formula & symmetry & method & result \\
\hline
Mn2Pt9Al & P4/mmm & r²SCAN & DOS at E$_{F}$ with SOC 0.71 per eV per atom; atomization energy per atom with SOC 5.25 eV/atom \\
Au$_{2}$SbSe & R-3m, no. 166 & r²SCAN & DOS at E$_{F}$ with SOC 0.39 per eV per atom \\
Ni$_{7}$GaSb$_{2}$As$_{2}$ & I4/mmm, no. 139 & r²SCAN & DOS at E$_{F}$ with SOC 0.34 per eV per atom \\
CoPt$_{4}$Cu$_{5}$ & P-1, no. 2 & r²SCAN & DOS at E$_{F}$ with SOC 0.55 per eV per atom; atomization energy per atom with SOC 4.60 eV/atom \\
ScAuGaAl & Pmmm, no. 47 & r²SCAN & DOS at E$_{F}$ with SOC 0.36 per eV per atom \\
ScHfZn4 & Pmmm & r²SCAN & DOS at E$_{F}$ with SOC 0.62 per eV per atom; atomization energy per atom with SOC 2.99 eV/atom \\
Ta$_{2}$Al$_{3}$ & Fdd2, no. 43 & r²SCAN & DOS at E$_{F}$ with SOC 0.53 per eV per atom; atomization energy per atom with SOC 5.42 eV/atom \\
BaIrAl$_{2}$ & R-3m, no. 166 & r²SCAN & DOS at E$_{F}$ with SOC 0.62 per eV per atom \\
Mg$_{3}$IrGa & Pmmn, no. 59 & r²SCAN & DOS at E$_{F}$ with SOC 0.45 per eV per atom \\
SrPdTl$_{2}$ & Cmcm, no. 63 & r²SCAN & DOS at E$_{F}$ with SOC 0.47 per eV per atom \\
MnPd4Te & C2/m & r²SCAN & DOS at E$_{F}$ with SOC 0.37 per eV per atom \\
Y$_{2}$NiPt$_{2}$ & Immm, no. 71 & r²SCAN & DOS at E$_{F}$ with SOC 0.79 per eV per atom; atomization energy per atom with SOC 5.58 eV/atom \\
Y$_{4}$InTe$_{2}$Se & P2/m, no. 10 & r2SCAN+rVV10 & DOS at E$_{F}$ with SOC 0.42 per eV per atom \\
Ni$_{9}$Pt$_{2}$Sb & P4/mmm, no. 123 & r²SCAN & DOS at E$_{F}$ with SOC 1.14 per eV per atom \\
NiI$_{2}$F$_{2}$ & Cmmm, no. 65 & r2SCAN+U+rVV10 & DOS at E$_{F}$ with SOC 0.58 per eV per atom \\
La6AuIn & I4/mmm & r²SCAN & DOS at E$_{F}$ with SOC 1.05 per eV per atom \\